DFT results

β-Si3N4 (10-10) surface without adsorbates, surface N atom (bonded to 3 Si; 2.0 Å below the adsorbate-free surface's top heavy atom; one of 3 alike) beside intact adsorbed EtOH, at a coverage of 0.76/nm² / r²SCAN ΔSCF on r²SCAN+rVV10 geometries (remark: its lab check passed, but had no case like this; a bond of the surface opens) / N 1s BE (vs. E_vac of the adsorbate-free surface, one-point calibration to experiment): 403.23 eV / ΔBE(N 1s) vs. the substrate peak: -0.28 eV / N 1s BE shift from the substrate line (initial-state part only): -0.11 eV / final-state component of the N 1s CLS (referenced to the substrate line): -0.17 eV